Task: estimate the PBEsol on HSE06 geometries result for Zr on Hf's site next to a vacancy of O in HfO2 (Pca21) (charge -1, spin 1/2, on the O site with 4 Hf at a mean 2.18 Å, about C1 symmetry, nucleus: Hf with 6 O at 2.08 to 2.20 Å, 3.33 Å from the atom with the most spin) (remark: the electron may be partly the host's own).
Answer: spin-up minus spin-down electron count in the atom's Voronoi cell 0.117 electrons

Q: What does PBEsol on HSE06 geometries give for a defect pair of Ge at a substitutional site and S at a substitutional site (Ge_Si–S_Si) in silicon (charge +1, spin 1/2, about C3v symmetry, nucleus: Si with 3 Si at 2.35 Å and 1 Ge at 2.36 Å, 2.36 Å from the atom with the most spin, mean of 3 alike)?
A: The spin-up minus spin-down electron count in the atom's Voronoi cell is 0.017 electrons.

Task: estimate the DD-PBE0 on HSE06 geometries result for a defect pair of a P dopant on a C site and a P dopant on a Si site (P_C–P_Si) in 4H-silicon carbide (4H polytype, charge +1, spin 1/2, on the hexagonal site of C and the quasi-cubic site of Si, about Cs symmetry, nucleus: Si with 4 C at 1.87 to 1.91 Å, 3.11 Å from the atom with the most spin, mean of 2 alike) (remark: this charge is never the stable one).
Answer: spin-up minus spin-down electron count in the atom's Voronoi cell 0.014 electrons

Task: estimate the DD-PBE0 on HSE06 geometries result for a defect pair of a Ga dopant on a Hf site and a W dopant on a Hf site (Ga_Hf–W_Hf) in ordered Hf₀.₅Zr₀.₅O₂ (Pc, #7) (polar orthorhombic phase, Hf and Zr in alternate (001) planes, charge -2, spin 3/2, about C1 symmetry, nucleus: Hf with 7 O at 2.04 to 2.26 Å, 3.43 Å from the atom with the most spin).
Answer: spin-up minus spin-down electron count in the atom's Voronoi cell 0.007 electrons